DFT results

According to GGA-PBEsol, Ga2RhIn3 (space group No. 71) has a lowest zone-center optical phonon frequency (negative if imaginary) of 31.96 cm-1.